Computed values

Calculations on tetragonal LaBiRu2O6 (space group P4/mmm) with PET-OMat-S (machine-learned potential) yield a lowest zone-center optical phonon frequency (negative if imaginary) of -267.9 cm⁻¹.

Calculations on Ni2PCl (space group P-4m2) (+3% biaxial strain in the (001) plane) with MACE-MPA-0 (machine-learned potential) yield a lowest zone-center optical phonon frequency (negative if imaginary) of 89.22 cm⁻¹.

With MACE-MPA-0 (machine-learned potential), we obtain for tetragonal Y2Ti2O3S3 (space group P-4m2) a lowest zone-center optical phonon frequency (negative if imaginary) of -101.2 cm⁻¹.

With AM05, we obtain for trigonal Rb2PdC2 (space group P-3m1) a lowest zone-center optical phonon frequency (negative if imaginary) of 35.94 cm⁻¹, a one-third of the trace of the high-frequency dielectric tensor of 5.258 and a direction-averaged n(0) of 2.293.

With PBEsol, we obtain for orthorhombic ordered In0.25Ga0.75As (space group Amm2) (under biaxial strain of +4.5% in the (001) plane) a lowest zone-center optical phonon frequency (negative if imaginary) of 48.50 cm⁻¹.

With MACE-MPA-0 (machine-learned potential), we obtain for orthorhombic Pb3C2Ge (space group Imm2) a lowest zone-center optical phonon frequency (negative if imaginary) of 48.54 cm⁻¹.

Calculations on PdTe2 (space group Pa-3) with PBE yield a lowest zone-center optical phonon frequency (negative if imaginary) of 47.01 cm⁻¹.

With PET-MAD-S 1.6 (machine-learned potential), we obtain for CdHgSSe (space group R3m) (-2% biaxial strain in the (0001) plane) a lowest zone-center optical phonon frequency (negative if imaginary) of 26.34 cm⁻¹.

Calculations on ScAlBN3 (space group P-3m1) with PET-OMat-S (machine-learned potential) yield a lowest zone-center optical phonon frequency (negative if imaginary) of -391.9 cm⁻¹.

With MACE-MPA-0 (machine-learned potential), we obtain for rhombohedral ordered Ta0.5Nb0.5C (space group R-3m) (+0.75% [0001] uniaxial strain) a lowest zone-center optical phonon frequency (negative if imaginary) of 97.26 cm⁻¹.

With PET-OMat-S (machine-learned potential), we obtain for Pt2Ni2GeSi3 (space group Pm) a lowest zone-center optical phonon frequency (negative if imaginary) of 62.82 cm⁻¹.

Calculations on orthorhombic titanium orthosilicate (space group Cmmm) (under biaxial strain of -0.75% in the (010) plane) with PBE yield a lowest zone-center optical phonon frequency (negative if imaginary) of 105.6 cm⁻¹.